Computed values

LiGdCu2P2 (P-3m1) | DFT (r2SCAN) | L* value 72 | redness (a*) 0.00 | yellowness (b*) 3 | CIELAB chroma C* 3
C4H5O4NS (P-1) | r²SCAN+rVV10 | energy above the ground-state hull 266 meV/atom | cohesive energy 4.63 eV atom⁻¹ | density ρ 1.87 g/cc
Fe5Rh2Pt (I4/mmm) | DFT (r2SCAN) | V_zz(Rh) 1.26 ×10²¹ V/m² | η_Q(Rh) 0.00
Rb3K(TeO3)2 (P-3m1) | DFT (r2SCAN) | E_f -1.6 eV atom⁻¹